Computed values

gas-phase dissociation InMe(NH2) → InMe + NH2 by PBE0-D3(BJ)//ωB97X-D3(BJ) (remark: not checked against measurements) -> bond dissociation energy (BDE) at 0 K 1.62 eV
amorphous Si₃N₄ film surface with NH₂ and NH site densities of 4.3 and 4.3 nm⁻², respectively, reaction N-H* + MoCl5 → N-MoCl4* + HCl at a full inhibitor layer of butanoic acid (bound by nPrCOOH + NH2* → C4H7O2* + NH3; 4.3 per nm²), less one molecule per cell,, supercell area 1.16 nm², p_gas = 10 Pa by transition-state theory on HSE06-D3(BJ)//r2SCAN+rVV10 (remark: not checked against measurements; from a constrained structure, not a true saddle; its edge-sharing tetrahedra may be unusually reactive; one patch of a glass that a learned potential made; the separated products may be too high; the slab has a lower form; the true top may be higher; with estimated vibrations) -> log10 of the net rate per site in s⁻¹ at 250 °C, ignoring competing reactions -4.4, log10 of the net rate per site in s⁻¹ at 400 °C, ignoring competing reactions -3.8, log10 of the net rate per site in s⁻¹ at 550 °C, ignoring competing reactions -3.5
gaseous Fe(CO)2, name: dicarbonyliron by ωB97M-V//ωB97X-D3(BJ) (remark: not checked against measurements) -> VIE 6.58 eV
rutile TiO2 with 2 Al for Ti and 1 O vacancy in 8 formula units, lowest arrangement found, (001) film at 0% biaxial strain, space group Cm, the ideal rutile cell's axes a ≤ b, single domain at 0 K and fixed strain by DFT-LDA (remark: the same calculation in r2SCAN+rVV10 missed its lab check; undoped rutile TiO2 comes out much too soft) -> smallest principal value of the zero-frequency dielectric tensor 27.8, intermediate principal static dielectric constant 34.5, largest principal static dielectric constant 67.4
hydroxylated anatase TiO₂ (001) surface, terminal OH density 4.7 nm⁻², following replacement of 1.6 OH nm⁻² by F, reaction OH(surface) + HF(g) → F(surface) + H2O(g), surface area of 1.28 nm² per cell by r2SCAN+rVV10 (remark: not checked against measurements; a rebuilt layer, which a real surface needn't reach) -> avg. reaction energy, zero to current coverage -0.43 eV, average reaction energy from 0.8 per nm² to this coverage -0.40 eV
hydroxylated monoclinic HfO2(-111), with 2.3 terminal OH and 2.3 bridging OH per nm², C atom (bonded to 3 H, N and Hf) of intact adsorbed Hf(NEtMe)4, coverage 0.76 per nm² by r2SCAN ΔSCF on r2SCAN+rVV10 geometries (remark: not checked against measurements) -> XPS chemical shift of C 1s referenced to C bonded to 3 H and one N in TEMAHf vapor -0.93 eV, initial-state C 1s binding energy shift with respect to C bound to 3 H and N in gaseous TEMAH 0.32 eV, contribution of final-state effects to the C 1s XPS shift relative to carbon bonded to 3 H and N in gaseous tetrakis(ethylmethylamido)hafnium -1.25 eV
amorphous multicomponent oxide with In, Ga and Zn cations in a mole ratio of 2:1:1, In atom (neighbours O at 2.10, 2.14, 2.19 and 2.25 Å; H at 1.83 Å; nearest metal Ga at 3.17 Å; 1.83 Å from the defect) at an O vacancy holding one H (charge +1; as H on metal; the missing O was bonded to 2 In and 1 Ga; nearest metals In at 2.1 Å, In at 2.1 Å, Ga at 2.8 Å, Zn at 3.7 Å and Ga at 3.9 Å) by LAK on r2SCAN geometries (remark: such values missed their lab check, which had only other elements; a learned potential made the glass; includes a lasting rearrangement of the glass) -> C_Q (e²qQ/h) of ¹¹⁵In -165 MHz, EFG asymmetry parameter η 0.39
aqueous conversion of [Zn(C6H5O)(H2O)5]⁺ (octahedral, singlet, ligand bound by 1 phenolic O) to [Zn(C6H5O)(H2O)4]⁺ (trigonal bipyramidal, singlet, ligand bound by 1 phenolic O), balanced by liquid water; ligand, in any protonation state: phenolate by ωB97M-V/SMD//B3LYP-D4 with no outer waters (remark: not checked against measurements) -> standard-state Gibbs free energy change (25 °C) 2.9 kJ/mol
Si(001)-(2×1) surface terminated with hydrogen except at the reaction site, band of the skeletal bend at B bonded to two Cl and Si (mixed with the skeletal bend at Si bonded to B and three Si; motion of the slab's own bonds; one mode per cell) at the reacting site after the step BCl3(g) → BCl2* + Cl* (at the two atoms of one dimer (bare Si and bare Si)), in-plane cell area of 2.4 nm² by rev-vdW-DF2 (remark: not checked against measurements; the product may have lower forms) -> infrared intensity I⊥ (per cell, field perpendicular to the surface plane) 0.5 km/mol
cristobalite-like GeSe2 (I-42d), Mo on Ge's site by DD-RSH-CAM (remark: less sure for a partly filled d or f shell) -> charge-state transition level (+/0) referenced to the VBM 0.82 eV, charge-state transition level (+/0) under the CBM 2.05 eV, charge-state transition level (0/-) referenced to the VBM 1.91 eV, charge-state transition level (0/-) under the CBM 0.96 eV, charge-state transition level (-/2-) referenced to the VBM 2.20 eV, charge-state transition level (-/2-) under the CBM 0.67 eV
heavily Sb-doped 4H-SiC (P6_3mc) with 2.78% substitution on the C sublattice (1.3×10²¹ cm⁻³), neutral dopants periodically arranged on hexagonal sites (4 Si neighbors, symmetry 3m), undoped lattice constants from r2SCAN, SOC omitted by TASK on r2SCAN geometries (remark: not checked against measurements; another form is close in energy, and other methods may prefer it; the mass is rough, as the band is strongly mixed) -> band velocity renormalization v/v_undoped at the Fermi surface (corrected for Brillouin-zone folding) 0.96
interstitial B in the Ru(0001) subsurface, 1.7 B/nm², most stable site at a depth of 2.15–4.3 Å by rev-vdW-DF2 -> largest atomic displacement in the host lattice 0.15 angstrom, lattice distortion energy of the host 0.98 eV
a 4-atom Co cluster on bare cubic TaN(100), distorted, lowest form found, unreacted with the surface by DFT (PBEsol) (remark: the same calculation in r2SCAN+rVV10 missed its lab check; a soft, vacancy-free slab, unlike the real crystal; the flat form isn't level) -> island binding energy per atom with respect to well-separated adatoms (> 0 if bound) 0.62 eV, detachment energy of one atom to an isolated adatom 0.95 eV, energy per metal atom referenced to the bulk phase of the metal 1.30 eV, Eb/n relative to isolated gas-phase atoms (positive = bound) 4.52 eV, binding energy relative to separate adsorbed clusters of 2 and 2 atoms (positive if bound) 0.85 eV
Pt2 cluster adsorbed on clean AlN(101̄0), best structure from the search, no reaction with the substrate by r2SCAN+rVV10 (remark: this method missed its lab check) -> island binding energy per atom with respect to well-separated adatoms (> 0 if bound) 0.31 eV, detachment energy of one atom to an isolated adatom 0.61 eV, energy per metal atom referenced to the bulk phase of the metal 1.57 eV, Eb/n relative to isolated gas-phase atoms (positive = bound) 4.54 eV
Rh (Fm-3m), interstitial Rh at the 1/2⟨110⟩ edge dislocation, Burgers vector 1/2⟨110⟩, line along ⟨112⟩, glide plane (111), one defect per 9.3 Å of line by r2SCAN on PBEsol geometries (remark: this method missed its lab check in other metals; may not be converged with the cell's size) -> dislocation binding energy Eb (Eb > 0 means attraction) 4.15 eV
clean (111) facet of Cu, reaction Ru(EtCp)2 → Ru(EtCp)* + EtCp* (Ru(EtCp)2 = bis(ethylcyclopentadienyl)ruthenium) at a full inhibitor layer of pyrrole (bound by pyrrole → C4H4N* + ½ H2; 4.0 per nm²), A = 1.48 nm² per cell by rev-vdW-DF2//r2SCAN+rVV10 (remark: not checked against measurements; from a constrained structure, not a true saddle; the inhibitors move aside, over an unknown barrier) -> transition-state energy relative to the separated reactants 3.18 eV, activation energy Ea referenced to the adsorbed state 4.10 eV, shift of the transition-state energy by the inhibitor, inhibited less uninhibited surface, each at its best site 3.08 eV
Ir (Fm-3m), Sb on Ir's site at the coherent twin boundary on (111) by r2SCAN meta-GGA -> Bader charge of Sb at the site nearest the fault plane 1.02 e, dNN(Sb), site closest to fault plane 2.76 angstrom, Bader charge on Sb in the bulk-like region far from the fault 1.03 e, nearest-neighbor distance of Sb far from the fault 2.75 angstrom, defect relaxation volume away from the fault, in the bulk-like region 5.0 Å3
TaSi2 (P6222), Cu on Si's site by LAK + defect scattering theory (remark: not checked against measurements) -> isotropic average of the dilute-limit defect resistivity per at.% 28.9 μΩ cm per at.%
amorphous LaAlO3, reaction La-O + HF → La-F + H-O of one molecule with one La-O bond, at one 2.79 Å bond picked for a low transition state, with the attacked La bonded to 6 O, and the leaving O to 4 La at angles of 87°, 127° and 130° to the bond by r2SCAN+rVV10 (remark: this method missed its lab check on reaction energies; a learned potential made the glass; other bonds change too; the search is unsure in glasses with a metal; the molecule falls apart with no barrier; the attacked bond doesn't fully break) -> reaction energy relative to the gas-phase molecule and the pristine glass (negative = exothermic) -2.11 eV
isolated neutral Br–Ru diatomic system, lowest electronic state identified by scalar-relativistic r2SCAN -> E_HOMO at R = 1.3 Å -4.63 eV, E_HOMO at R = 1.4 Å -4.64 eV, E_HOMO at R = 1.5 Å -5.08 eV, E_HOMO at R = 1.6 Å -4.97 eV, E_HOMO at R = 1.8 Å -4.80 eV, E_HOMO at R = 2 Å -4.73 eV
quartz (silica) (P3₂21), Se atom occupying an O lattice site (Se_O), charge +1, spin 1/2, about C1 symmetry, nucleus: Se with 2 Si at 2.28 to 2.30 Å, part of the defect and with the most spin by DD-PBE0 on HSE06 geometries -> Voronoi spin population of the atom 0.847 electrons
rutile TiO2, (111) film strained 50% of the way to the lattice of MoO2, space group C2/c, the ideal rutile cell's axes a ≤ b by DFT-LDA (remark: not checked against measurements) -> a 4.621 angstrom, b 4.621 angstrom, unit-cell edge length c 2.903 angstrom, formula unit volume Vfu 30.99 Å3, largest departure of a unit-cell angle from 90° 1.5 degrees
gas-phase dissociation Sn(tBu)(NMe2)3 → Sn(tBu)(NMe2)2 + NMe2 by B2GP-PLYP-D3(BJ)//ωB97X-D3(BJ) (remark: not checked against measurements) -> bond dissociation energy (BDE) at 0 K 2.49 eV
adsorbed Ni(CH₂CHCH₂) on Ni(111) by r2SCAN+rVV10//rev-vdW-DF2 (remark: the same calculation in rev-vdW-DF2 missed its lab check) -> formation energy relative to Ni(s), CH₄(g) and H₂(g) 3.46 eV
Pca2_1 Hf₀.₅Zr₀.₅O₂:(La,Ce) with 12.5% La and 6.25% Ce on the cation sublattice and 3.12% charge-compensating V_O on the O sublattice, cell and ions relaxed to zero stress, single Hf₁₃Zr₁₃La₄Ce₂O₆₂ SQS cell, single-domain state, 1 along the long axis, 3 along P measured from the fluorite phase by r2SCAN meta-GGA (remark: not checked against measurements; the polar phase is strongly distorted) -> piezoelectric stress constant e33 -0.69 C/m2, piezoelectric stress constant e31 -0.86 C/m2, piezoelectric stress constant e32 -0.90 C/m2, piezoelectric stress constant e15 0.09 C/m2, piezoelectric stress constant e24 0.45 C/m2
Ti on Pt's site in free-standing monolayer 1T-PtSe2 by rev-vdW-DF2 (remark: a lower bound, as the guest's own compounds aren't counted; not checked against measurements) -> E_form (neutral, Pt-rich, hcp Ti reservoir) -1.85 eV, E_form (neutral, Se-rich, hcp Ti reservoir) -2.73 eV
alpha-alumina, F atom occupying an O lattice site paired with a vacant O site (F_O–Vac_O), charge 0, spin 1/2, about C1 symmetry, nucleus: O with 4 Al at 1.85 to 2.01 Å, 3.06 Å from the atom with the most spin by HSE06 hybrid DFT -> isotropic ¹⁷O hyperfine constant A_iso -38.4 MHz, ¹⁷O dipolar hyperfine coupling T (A∥ = a_iso + 2T) -5.20 MHz, electric quadrupole interaction constant eQV_zz/h of O-17 2.53 MHz, EFG asymmetry parameter η 0.47, Voronoi spin population of the atom 0.042 electrons, s contribution to the site's PAW-sphere spin magnetisation 0.004 electrons
amorphous InGaZnO4 (cooled at 270 K/ps), O atom (bonded to 2 In and 1 Ga at 1.83 to 2.23 Å), defect-free, quenched sample 7 by r2SCAN with semicore states (remark: such values missed their lab check; a learned potential made the glass) -> nuclear quadrupole coupling constant C_Q of ¹⁷O 5.02 MHz
aqueous cleavage of the Si-N bond of SiCl(OH)2-NHSiH3 (a cluster model of nitride with leftover Cl) by water, associative reaction in pure water with 3 more waters included explicitly by LC-ωPBE-D3(BJ)/SMD//B3LYP-D4 (remark: this method missed its lab check; in ωB97M-V/SMD it lies below a neighboring minimum, so is no barrier from that side) -> G(TS2) − G(separated reactants) for H transfer at 25 °C 48.1 kJ/mol, Gibbs free energy of TS3 (H transfer) relative to the separated reactants at 25 °C 54.6 kJ/mol
c-indium oxide, native O interstitial (Oᵢ), charge -1, spin 1/2, about C1 symmetry, nucleus: O with 4 In at 2.10 to 2.42 Å and 1 O at 2.23 Å, 2.23 Å from the atom with the most spin by PBEsol on HSE06 geometries (remark: this charge is never the stable one) -> isotropic ¹⁷O hyperfine constant A_iso -52.5 MHz, ¹⁷O dipolar hyperfine coupling T (A∥ = a_iso + 2T) -44.7 MHz, electric quadrupole interaction constant eQV_zz/h of O-17 -3.93 MHz, Voronoi spin population of the atom 0.283 electrons
clean (110) facet of W, tetrakis(ethylmethylamido)hafnium adsorbed on a full inhibitor layer of aniline (bound by aniline → C6H6N* + ½ H2; 2.0 per nm²), less one molecule per cell,, A = 1.48 nm² per cell by transition-state theory on optB88-vdW//r2SCAN+rVV10 (remark: not checked against measurements; with estimated vibrations) -> Arrhenius activation energy for molecular desorption (250 °C) 1.71 eV, log10 of the molecular desorption rate constant in s⁻¹ at 150 °C 3.7, log10 of the molecular desorption rate constant in s⁻¹ at 250 °C 7.7, log10 of the molecular desorption rate constant in s⁻¹ at 350 °C 10.3
transition state of the gas-phase ligand exchange MoH2Cp2 + AlCl3 → MoH2CpCl + AlCpCl2, singlet pathway, elementary step 2 of 2 by ωB97X-D3(BJ) -> imaginary frequency magnitude 44 cm⁻¹, length of the additional Mo-Cl bond between the two reactants 2.53 angstrom, MBO of the extra Mo–Cl bond between the two reactants 0.50, q_Hirshfeld (first reactant fragment) 0.06 e